Simulation summary

Q: What does r²SCAN+rVV10 give for a neutral vacancy on the selenium sublattice in Pt3Ge4IrSe4 (P1, #1) (Se-rich conditions)?
A: The ΔEf is 1.87 eV.

Q: What does r2SCAN meta-GGA give for a neutral Zn vacancy in LiAgZn6 (Pmm2) (Zn-rich)?
A: The ΔEf is 0.68 eV.

Task: estimate the r2SCAN meta-GGA result for a neutral vacancy on the calcium sublattice in Ca2Pt2Ga (C2/c, #15) (Ca-rich conditions).
Answer: ΔEf 2.78 eV

Task: estimate the r²SCAN+rVV10 result for a neutral S vacancy in CdSc2S4 (Fd-3m) (S-rich).
Answer: ΔEf 3.58 eV

Task: estimate the r2SCAN meta-GGA result for a neutral vacancy on the oxygen sublattice in Li7Nb12O24 (P-1, #2) (O-rich conditions).
Answer: ΔEf 5.25 eV

Q: What does r2SCAN meta-GGA give for a neutral N vacancy in NiMn2N2 (I4/mmm) (N-rich)?
A: The ΔEf is 1.00 eV.

Task: estimate the r2SCAN meta-GGA result for a neutral vacancy on the sulfur sublattice in Cu2ZnIn2S5 (Cm, #8) (S-rich conditions).
Answer: ΔEf 2.16 eV

Task: estimate the r2SCAN meta-GGA result for a neutral Ga vacancy in CeIrGa (Pnma) (Ga-rich).
Answer: ΔEf 2.13 eV

Q: What does r2SCAN meta-GGA give for a neutral Ti vacancy in Ti4CN3 (Pm-3m) (Ti-rich)?
A: The ΔEf is 3.35 eV.

Task: estimate the r2SCAN meta-GGA result for a neutral Sc vacancy in ScPt2Cu (P4/mmm) (Sc-rich).
Answer: ΔEf 3.56 eV

Task: estimate the r²SCAN+rVV10 result for a neutral vacancy on the indium sublattice in In4SnSe8 (I-4, #82) (In-rich conditions).
Answer: ΔEf 2.98 eV

Q: What does r2SCAN meta-GGA give for a neutral vacancy on the nitrogen sublattice in Y2InN (Cmcm, #63) (N-rich conditions)?
A: The ΔEf is 4.21 eV.

Q: What does r2SCAN meta-GGA give for a neutral Ca vacancy in CaRhAs2 (Cmcm) (Ca-rich)?
A: The ΔEf is 3.65 eV.

Task: estimate the r2SCAN meta-GGA result for a neutral vacancy on the aluminum sublattice in Al2SiSe (I-42d, #122) (Al-rich conditions).
Answer: ΔEf 2.57 eV

Task: estimate the r2SCAN meta-GGA result for a neutral vacancy on the nitrogen sublattice in ZrTi2N (Cmmm, #65) (N-rich conditions).
Answer: ΔEf 4.66 eV

Q: What does r2SCAN meta-GGA give for a neutral vacancy on the nitrogen sublattice in Ti5N4 (P-3m1, #164) (N-rich conditions)?
A: The ΔEf is 2.98 eV.

Q: What does r2SCAN meta-GGA give for a neutral O vacancy in Ca2ZnIrO6 (P21/c) (O-rich)?
A: The ΔEf is 3.05 eV.

Q: What does r2SCAN meta-GGA give for a neutral In vacancy in KPt2In3 (C2/m) (In-rich)?
A: The ΔEf is 1.11 eV.

Q: What does r2SCAN meta-GGA give for a neutral O vacancy in Sr2LuRuO6 (P21/c) (O-rich)?
A: The ΔEf is 4.17 eV.

Q: What does r²SCAN+rVV10 give for a neutral vacancy on the selenium sublattice in Ag2HgSnSeS3 (Cm, #8) (Se-rich conditions)?
A: The ΔEf is 1.49 eV.

Q: What does r2SCAN meta-GGA give for a neutral vacancy on the tellurium sublattice in Ge5Te6 (C2/m, #12) (Te-rich conditions)?
A: The ΔEf is 0.55 eV.

Q: What does r2SCAN meta-GGA give for a neutral vacancy on the sulfur sublattice in Ag2Al2Te3S (C2, #5) (S-rich conditions)?
A: The ΔEf is 3.08 eV.

Q: What does r2SCAN meta-GGA give for a neutral vacancy on the oxygen sublattice in perrierite-type Sr4Ti5Si4O22 (C2/m, #12) (O-rich conditions)?
A: The ΔEf is 4.43 eV.

Task: estimate the r²SCAN+rVV10 result for a neutral vacancy on the barium sublattice in Ba2Sn (Pnma, #62) (Ba-rich conditions).
Answer: ΔEf 2.16 eV

Task: estimate the r2SCAN meta-GGA result for a neutral vacancy on the scandium sublattice in Sc6Rh2In (Immm, #71) (Sc-rich conditions).
Answer: ΔEf 2.02 eV

Q: What does r2SCAN meta-GGA give for a neutral vacancy on the cobalt sublattice in half-Heusler MnCoSb (F-43m, #216) (Co-rich conditions)?
A: The ΔEf is 0.20 eV.

Q: What does r2SCAN meta-GGA give for a neutral Se vacancy in CuAl3As2Se2 (P-4m2) (Se-rich)?
A: The ΔEf is 3.49 eV.

Q: What does r²SCAN+rVV10 give for a neutral Se vacancy in Mg5TeSe4 (I-4m2) (Se-rich)?
A: The ΔEf is 4.55 eV.

Q: What does r2SCAN meta-GGA give for a neutral vacancy on the nitrogen sublattice in HfTa3N6 (P21/m, #11) (N-rich conditions)?
A: The ΔEf is 2.81 eV.

Q: What does r²SCAN+rVV10 give for a neutral vacancy on the tin sublattice in Rb3AuSn4 (Pmmn, #59) (Sn-rich conditions)?
A: The ΔEf is 1.61 eV.

Q: What does r2SCAN meta-GGA give for a neutral vacancy on the tungsten sublattice in RbLuW2O8 (P-3m1, #164) (W-rich conditions)?
A: The ΔEf is 12.56 eV.

Q: What does r²SCAN+rVV10 give for a neutral vacancy on the sulfur sublattice in galenobismutite (PbBi2S4) (S-rich conditions)?
A: The ΔEf is 1.90 eV.